r²SCAN+SOC predicts that a Ti dopant on a Zr site (next to 6 S) in a sheet of ordered Hf0.6Zr0.4S1.6Te0.4 (site fraction 1/4) has a work function φ of 5.2 eV.

DFT (r2SCAN) gives Zn2Al7 (10-10) in P-31m (slab thickness = 8.5 Å) a work function φ of 3.9 eV.